DFT results

Within DD-RSH-CAM, ScSeTe (P-1) is found to have a computed smallest direct gap of 1.360 eV.
C4H4TlI3N2 (P-1) (uniaxial [010] strain of +1.5%, laterally clamped) was studied in HSE06+D3(BJ), where its computed smallest direct gap equals 2.998 eV and its hole mass (harmonic mean over directions) equals 2.469 m_e.
Within HSE06, LiMg2AlSe4 (I-4) is found to have a computed smallest direct gap of 3.655 eV, a shear modulus (Hill average) of 18.93 GPa, a Young's modulus (Hill average) of 49.81 GPa, an elastic constant C11 of 60.87 GPa, an elastic constant C12 of 38.49 GPa and an elastic constant C13 of 36.69 GPa.
Within r2SCAN+D3(BJ), carbon disulphide (CS2) (R-3c) (1 GPa) is found to have a computed smallest direct gap of 2.961 eV.
C8H6Br4 (P-1) (6 GPa) was studied in HSE06+D3, where its computed smallest direct gap equals 3.991 eV.
Ba2PbZr3O9 (C2) (ε_biax = +1.2% in the (100) plane) was studied in HSE06, where its computed smallest direct gap equals 5.109 eV.
Within DSH, strontium indate (SrIn2O4) (I4/mmm) is found to have a computed smallest direct gap of 3.251 eV. In the lab, SrIn2O4 (tunnel structure, Pnma) shows a band gap of 3.6 eV.
Within SCAN0, C2H8ClN5O (P-1) (uniaxial [001] strain of -4.5%, laterally clamped) is found to have a computed smallest direct gap of 6.853 eV.
Within B3LYP, In2SeS (P-6m2) (+2% biaxial strain in the (0001) plane) is found to have a computed smallest direct gap of 1.214 eV.
Within HSE06, Ga8P7Sb (I-42m) is found to have a computed smallest direct gap of 1.931 eV.
Bi2GaS4I (C2/m) (using the Bi2InS4I cell parameters) was studied in r²SCAN, where its computed smallest direct gap equals 1.341 eV.
Within r2SCAN+rVV10, Sc2GeO5 (C2/c) (+1% uniaxial strain along [010]) is found to have a computed smallest direct gap of 4.907 eV.
Within AM05, LiSc2BiO6 (R3) (under biaxial strain of -2.25% in the (0001) plane, other dimensions fixed) is found to have a computed smallest direct gap of 2.600 eV.
C10H6O6 (C2/c) (1.5 GPa) was studied in r2SCAN-L, where its computed smallest direct gap equals 2.300 eV.
C12H12N2Te2 (P-1) (-1.5% [001] uniaxial strain) was studied in r2SCANh, where its computed smallest direct gap equals 2.143 eV.
Within r2SCAN+D3(BJ), InGa7Te2Se6 (P3m1) (at 4 GPa) is found to have a computed smallest direct gap of 0.484 eV.
Within PBEsol, CsInSe (P4/nmm) is found to have a computed smallest direct gap of 0.486 eV.
LaSeO (Cmce) was studied in PBEsol, where its computed smallest direct gap equals 1.327 eV.
ruthenium(VIII) oxide (RuO4) (C2/c) was studied in B1WC, where its computed smallest direct gap equals 3.629 eV.
Ba3As2Sb (P-62m) (-1.2% biaxial strain in the (10-10) plane) was studied in GW (G₀W₀@r2SCAN), where its computed smallest direct gap equals 1.330 eV.
Within r²SCAN, YCoZn4 (F-43m) is found to have a computed smallest direct gap of 0.734 eV.
Within HSE06, Y2ScAlN4 (I-4m2) is found to have a computed smallest direct gap of 1.471 eV and a median energy of the optical transitions of 6.499 eV.
Within DD-RSH-CAM, InSe (P41212) is found to have a computed smallest direct gap of 2.514 eV and a median energy of the optical transitions of 4.700 eV. Experimentally, InSe (rhombohedral, R3m) has a smallest direct gap of 1.35 eV.
C4H8N10O8 (P-1) (ε_biax = +3% in the (001) plane) was studied in vdW-DF2, where its computed smallest direct gap equals 2.694 eV.